Computed values

Sr2ZnAl3 (Cm) by DFT (PBEsol) => bulk modulus 46 GPa
Cu2NiSiO5 (C2/m) by r2SCAN+U => bulk modulus 132 GPa
La2MgFeO6 (C2/m) by r2SCAN meta-GGA => bulk modulus 151 GPa
BaSrY4O8 (Pmc21) by r2SCAN meta-GGA => bulk modulus 124 GPa